An O atom (neighbours Ga at 1.87 Å (which has 4 O), Zn at 2.09 Å (3 O), In at 2.09 Å (6 O); 3.26 Å from the defect) at an O vacancy (charge 0; the missing O was bonded to 2 Ga and 1 Zn; nearest metals Ga at 2.3 Å, Zn at 2.7 Å, Ga at 3.1 Å, Ga at 3.2 Å and Zn at 3.5 Å) in amorphous InGaZnO4 (1 eV broadening, energy scale calibrated to ZnO's measured peak) was studied in LAK with a full core hole on r2SCAN geometries (remark: not checked against measurements; a learned potential made the glass; includes a lasting rearrangement of the glass), where its O K-edge absorption cross section at the 1st of 2 peaks equals 1.35 Mb and its O K-edge absorption cross section at the 2nd of 2 peaks equals 0.75 Mb.